ZrFe2Sb (space group P6_3/mmc, hexagonal) | r2SCAN (remark: not the ground state) | volumetric mass density 7.957 g/cm^3 | nearest-neighbor distance averaged over all atoms 2.582 Å | lattice parameter a 4.401 Å | c 8.080 Å | ⟨d_NN⟩ (Fe site, 11-fold coordination) 2.794 Å
ErPdAs (space group F-43m, cubic) | r2SCAN | average volume per atom 21 A^3/atom
Lu2CCl2 (space group P-3m1), on the lattice of Sc2CCl2 | LDA | harmonic mean of the directional hole effective masses 0.862 mₑ
PbBi2O6 (space group P-31m, trigonal) | r2SCAN+rVV10 | electron effective mass 0.38 mₑ
Ga2Al2NP3 (space group P3m1, trigonal), ε_[0001] = +3%, uniaxial | B3PW91 | theoretical energy band gap 1.1 eV
Pt2Al (space group Pnma, orthorhombic), (010) in-plane biaxial strain of -2.4% | PBEsol | average volume per atom 14 A^3/atom
nickel(II) metaborate (space group C2/c, monoclinic), up-up-down-down antiferromagnetic order | PBE0-1/3 | max. atomic spin moment m_s 1.769 μB | energy relative to the FM-initialized state -0.240 meV per Ni atom
Co2Pt2NiAl5 (space group Amm2, orthorhombic), ε_[010] = +1.2%, uniaxial | PBEsol | electronic DOS in a window of about ±0.2 eV centered on the Fermi energy 0.497 states/eV per atom | spin polarisation in the vicinity of the Fermi level 8.51 % | strain energy per atom 0.338 meV atom⁻¹ | tension-positive uniaxial stress 0.948 GPa
Ta3W3Ti2 (space group Immm, orthorhombic) | HSE06 | theoretical energy band gap 0.0 eV
SrCuO6I (space group P-31c, trigonal), (0001) in-plane biaxial strain of -2% | r2SCAN | lattice parameter a 5.042 Å | c 10.96 Å | volumetric mass density 5.152 g/cm^3 | nearest-neighbor distance averaged over all atoms 1.954 Å | shortest Sr–neighbor distance in the first coordination shell 2.519 Å | maximum distance from Sr to its first-shell neighbors 2.519 Å
Y2Hg2In (space group P4/mbm, tetragonal), (100) in-plane biaxial strain of -4.5% | HSE06 | electronic DOS in a window of about ±0.2 eV centered on the Fermi energy 0.525 states/eV per atom
PbHfS3 (space group R-3, rhombohedral), constrained to the BaHfS3 lattice | PBEsol | median optical excitation energy 3.621 eV
V3Ag2 (space group I4/mmm, tetragonal) | PET-OMat-S (machine-learned potential) | G_H 34.96 GPa | Young's modulus (Voigt–Reuss–Hill average) 95.69 GPa | elastic stiffness constant C11 199.8 GPa | elastic stiffness constant C12 80.69 GPa | elastic stiffness constant C13 108.5 GPa | elastic stiffness constant C33 123.3 GPa
silicon(IV) selenide (space group I-42d, tetragonal) | HSE06+D3(BJ) | theoretical energy band gap 3.0 eV; vs experimental value: SiSe2 (phase not stated): band gap = 2.4 eV
SrCaSnPbTe4 (space group P2/m, monoclinic), ε_[010] = +3%, uniaxial | HSE06 | maximum distance from Pb to its first-shell neighbors 3.309 Å | mean strain normal to the load axis -0.866 %
NiCo2Ge2 (space group P4/mbm, tetragonal), at 5 gigapascals | LDA | electronic DOS in a window of about ±0.2 eV centered on the Fermi energy 0.679 states/eV per atom